First-principles data

TiRhAs [F$\bar{4}$3m], (110) surface plane, 10.3 Å thick film
functional: HSE06
electron affinity (EA): 3.79 eV

LaAl$_{3}$O$_{6}$ [C2/c], (001) surface plane, 10.9 Å thick film
functional: HISS
electron affinity (EA): 1.66 eV

ZnMoO4 [P2/c], (001) surface, 7.3 Å film
functional: LDA
electron affinity (EA): 5.58 eV

ordered Ga$_{0.5}$Al$_{1.5}$NP [P3m1], (11$\bar{2}$0) surface plane, 8.7 Å thick film
functional: PBEsol
electron affinity (EA): 4.15 eV